{"compound": "amorphous HfO2 surface with an OH density of 6.7 nm⁻²", "system": "reaction C4H9S* + H2O → BuSH + OH* at a full inhibitor layer of butanethiol (bound by BuSH + OH* → C4H9S* + H2O; 3.3 per nm²), 1.19 nm² cell, gas at 10 Pa", "method": "transition-state theory on optB88-vdW//r²SCAN+rVV10", "remark": "r2SCAN+rVV10 missed its lab check on layers' densities and losses; an upper limit; from a constrained structure, not a true saddle; one patch of a glass that a learned potential made; with estimated vibrations", "Arrhenius activation energy at 250 °C, relative to the adsorbed state [eV]": 0.81, "log10 of the rate constant from the adsorbed state in s⁻¹ at 250 °C": 7.1, "log10 of the fraction of impinging molecules that react at 250 °C": -4.5}
{"compound": "tetragonal (P42/nmc) Hf0.5Zr0.5O2 with Sr on 6.25% of the cation sites and compensating vacancies on 3.12% of the O sites", "system": "clamped to the polar phase's (111) plane at -2% biaxial strain, in its own lowest orientation, one quasi-random Hf15Zr15Sr2O62 cell", "method": "r²SCAN+rVV10", "remark": "the tetragonal cell is distorted, and is tetragonal only on average", "volume per cation site [Å³]": 33.56, "(σxx + σyy)/2 with z along the plane normal, tensile positive [GPa]": -3.6}
{"compound": "beta-silicon nitride", "system": "Ir(Si) center, net spin 0 μB at charge +1 and 1 μB at charge 0", "method": "DFT (r2SCAN)", "remark": "such values missed their lab check", "full width at half maximum of the emission band at 0 K for electron capture at charge +1 [eV]": 0.51}
{"compound": "Si-terminated CoSi2(111) slab with one Ni atom substituted for Si in its uppermost atomic plane", "system": "Ni relaxes off the site", "method": "RPBE on rescaled rev-vdW-DF2 geometries", "remark": "the same calculation in rev-vdW-DF2 missed its lab check on pure metals; the thin clean slab is slightly more stable with its upper planes slid", "Ni-for-Si replacement energy (reference states: ferromagnetic solid for Ni, elemental solid for Si) [eV]": 0.23, "impurity segregation energy, E(this site) − E(same site type 6.1 Å deep) [eV]": -0.40}
{"compound": "cleavage of the In–As bond by HF in water for the InCl2(H2O)-AsH2 cluster model of InAs", "system": "3 further explicit waters, etchant at 1 mol/L, a path on which the metal first binds the new group", "method": "PBE0-D3(BJ)/SMD//B3LYP-D4", "remark": "this method missed its lab check; the metal has fewer neighbors than in many solids, so may react far more easily than its film; the metal may hold too few waters; ωB97M-V's barriers on metals are below measured ones", "activation free energy at 25 °C (largest rise from the reactants or any earlier minimum) [kJ mol⁻¹]": 59.0, "log10 of the per-bond transition state theory rate in s⁻¹ at 25 °C in 1 M etchant": 2.5}
{"compound": "gaseous OsOF2", "system": "name: difluorooxoosmium", "method": "ωB97X-D3(BJ)", "Hirshfeld charge on Os [e]": 0.56, "Hirshfeld charge on O [e]": -0.17, "Hirshfeld charge q(F) per atom [e]": -0.20}
{"compound": "bare (001) face of TiSi2 in the C54 structure (Strukturbericht notation)", "system": "reaction MoCl5 → MoCl4* + Cl* at a full inhibitor layer of aniline (bound by aniline → C6H6N* + H*; 4.5 per nm²), 1.57 nm² cell, gas at 10 Pa", "method": "transition-state theory on optB88-vdW//r²SCAN+rVV10", "remark": "not checked against measurements; from a constrained structure, not a true saddle; its electronic state is in doubt; other bonds change too; the adsorbed precursor is ionized, so this holds only at about one per cell; the inhibitors move aside, over an unknown barrier; the slab has a lower form; the top may be a constrained point on the way into the layer; with estimated vibrations", "log10 of the rate constant from the adsorbed state in s⁻¹ at 400 °C": -7.1}
{"compound": "bilayer SnSe2 stacked AbC AcB with one layer rotated in plane by 180°", "system": "under a vertical pressure of 4 GPa, sites lettered from the bottom, anions in capitals", "method": "optB86b-vdW", "remark": "not checked against measurements; sensitive to the choice of valence shells", "interlayer distance between facing atomic planes [Å]": 2.463}
{"compound": "cubic Ag3Pt", "space_group": "Pm-3m", "method": "DFT (r2SCAN)", "remark": "not checked against measurements", "ρλ at constant λ [×10⁻¹⁶ Ω m²]": 10.5}
{"compound": "the gas-phase reaction Ge(NMe2)4 + NH3 → Ge(NH2)(NMe2)3 + HNMe2", "method": "PBE0-D3(BJ)", "remark": "not checked against measurements", "ΔH_298K for the reaction [kJ mol⁻¹]": 2.9, "molar reaction entropy Δ_rS_m at 298 K and 1 bar [J/(mol K)]": 39}
{"compound": "bare W(110) versus amorphous SiO2 with 4.1 OH per nm²", "system": "initial uptake of bis(cyclopentadienyl)dimethylhafnium after the inhibitor aniline (100 Pa; a layer with a one-molecule gap in each cell wherever it stays), precursor at 10 Pa", "method": "transition-state theory on rev-vdW-DF2//r²SCAN+rVV10 (no better than guessing on published processes)", "remark": "this method missed its lab check on sticking probabilities; first steps on ideal surfaces, not a film's selectivity; one patch of a glass that a learned potential made; the limits are for a further step that takes 1 s or no time; the slab has a lower form; this approach missed its lab check on selectivity; uptake on W(110) is rough", "lower bound on the uptake rate on W(110) relative to that on SiO2 at 150 °C, as log10": -7.4, "lower bound on the uptake rate on W(110) relative to that on SiO2 at 250 °C, as log10": -9.9, "lower bound on the uptake rate on W(110) relative to that on SiO2 at 350 °C, as log10": -11.2, "upper limit of the common logarithm of the uptake rate on W(110) divided by that on SiO2, 150 °C": 0.0, "upper limit of the common logarithm of the uptake rate on W(110) divided by that on SiO2, 250 °C": 0.1, "upper limit of the common logarithm of the uptake rate on W(110) divided by that on SiO2, 350 °C": 0.4}
{"compound": "unsupported (101) slab of rutile GeO2 (space group P42/mnm) containing 7 cation layers", "system": "bare", "method": "r²SCAN+rVV10", "remark": "not checked against measurements", "avg. bond length of surface O (CN = 2) [Å]": 1.83, "mean Bader charge of 2-coordinate oxygen at the surface [e]": -1.22}